First-principles data

With hybrid DFT (HSE06), we obtain for Cu3 Ga2 Y1 (P63/mmc, no. 194) a D(E) averaged from about 0.4 eV below to about 0.4 eV above E_F of 0.350 states/eV per atom. With DFT (r2SCAN), we obtain for a (10-10) slab of Pb3 S2 Se4 Sn3 (P-3m1, no. 164) (d_slab = 3.6 Å) a surface energy σ of 0.42 J/m2.